Computed values

formula	symmetry	theory	remark	magnetic moment per atom [μ_B/atom]
CoAg2SnTe4	I-42m	HSE06 hybrid DFT	not the ground state	0.37